Computed values

Calculations on an O atom (bonded to 2 Ga and 1 Zn at 1.82 to 2.07 Å) in low-density amorphous InGaZnO4 (5.24 g/cm³) (defect-free, quenched sample 4) with r²SCAN (remark: such values missed their lab check; a learned potential made the glass) yield a ¹⁷O quadrupolar coupling constant C_Q of 3.54 MHz and a ηQ of 0.69.